First-principles data

Crystal & Space group & Case & Functional & EA [eV] \\
\hline
CrCoS$_2$Br$_2$ & P2$_1$/m, monoclinic & two-dimensional crystal, 1L & vdW-DF & 5.55 \\
ZrS$_2$I$_2$ & - & point defect Se$_{\mathrm{I}}$ in a sheet, 1 out of 12 & DFT-PBEsol & 5.50 \\
beta-OsP$_4$ & - & (001) surface, thickness t = 18.7 Å & optB88-vdW & 4.81 \\
Cu$_2$SiSe$_3$ & Imm2, orthorhombic & (100) surface, thickness t = 11.7 Å & hybrid DFT (HSE06) & 4.69 \\
LiRaFeF6 & P312 & (11-20) surface, 8.0 Å film & DFT-PBEsol & 5.35 \\
BiCuS$_2$ & Fdd2, orthorhombic & (100) surface, thickness t = 7.6 Å & hybrid DFT (HSE06) & 3.07 \\
Rb$_2$N$_3$I & P4/mbm, tetragonal & (100) surface, thickness t = 9.3 Å & hybrid DFT (HSE06) & 1.16 \\
ZnHgSeTe & P3m1, trigonal & (11$\bar{2}$0) surface, thickness t = 6.4 Å & HISS & 3.74 \\
Ga$_3$In$_2$As$_2$Sb$_3$ & Imm2, orthorhombic & (100) surface, thickness t = 4.3 Å & DFT (r2SCAN) & 4.06 \\
CdI$_2$ & P$\bar{3}$m1, trigonal & two-dimensional crystal, 2-layer & rVV10 & 4.27 \\
Al$_4$GaP$_2$As$_3$ & I$\bar{4}$m2, tetragonal & (100) surface, thickness t = 7.9 Å & DFT (r2SCAN) & 4.15 \\
NiGaO3 & R-3 & (110) surface, 8.0 Å film & hybrid DFT (HSE06) & 7.16 \\